ZnFe₃Hf₂ (P6₃/mmc) by r²SCAN → ΔHf -0.20 eV atom⁻¹
ZrTiCl (P-3m1) by vdW-DF-cx → net magnetization 0.00 μB/atom